Calculated properties

| compound | space group | method | bulk modulus B [GPa] | expt. |
|---|---|---|---|---|
| orthorhombic Ti2Au3 | No. 63 | EAM (force field) | 133 | - |
| cubic Ir3CuN | No. 221 | DFT (LDA) | 310 | - |
| rhombohedral KHfS2 | No. 166 | DFT (LDA) | 72 | - |
| Ta3Ag | Pm-3n | DFT (PBEsol) | 201 | - |
| trigonal InBPSb | No. 156 | SevenNet-0 (machine-learned potential) | 61 | - |
| orthorhombic Nb3C4 | No. 71 | DFT (r2SCAN) | 265 | - |
| orthorhombic ZrGeO4 (zirconium germanate) | No. 65 | rigid-ion Morse (force field) | 275 | ZrGeO4 (I41/a): bulk modulus = 238 GPa |
| Sc2AuIn8 | P4/mmm | DFT (PBEsol) | 68 | - |